Calculated properties

* NbCoB2 (space group Pnma): r²SCAN interband imaginary permittivity ε″ at 0.5 eV 66, interband imaginary permittivity ε″ at 0.75 eV 54, interband imaginary permittivity ε″ at 1 eV 42, interband imaginary permittivity ε″ at 1.25 eV 37, interband imaginary permittivity ε″ at 1.5 eV 27, interband imaginary permittivity ε″ at 2 eV 21
* K (space group Fm-3m): r²SCAN interband imaginary permittivity ε″ at 0.5 eV 0.00, interband imaginary permittivity ε″ at 0.75 eV 0.00, interband imaginary permittivity ε″ at 1 eV 0.00, interband imaginary permittivity ε″ at 1.25 eV 0.01, interband imaginary permittivity ε″ at 1.5 eV 0.02, interband imaginary permittivity ε″ at 2 eV 0.04